Q: What does r2SCAN ΔSCF on r2SCAN+rVV10 geometries give for a Ga atom (in C2H6Ga; bonded to 2 C, and to 2 O of the surface) of reacted GaMe3 (split into C2H6Ga (on O) and CH3 (on Ga)) on bare amorphous InGaZnO4 (coverage 0.86 per nm²) (remark: its lab check passed, but had no case like this; one small patch, and a learned potential made the glass; other products may be lower)?
A: The core-level Ga 2p3/2 binding-energy shift (relative to the substrate's own line) is 0.00 eV, the initial-state part of the Ga 2p3/2 shift (relative to the substrate's own line) is 0.02 eV and the final-state (screening) part of the Ga 2p3/2 shift (relative to the substrate's own line) is -0.02 eV.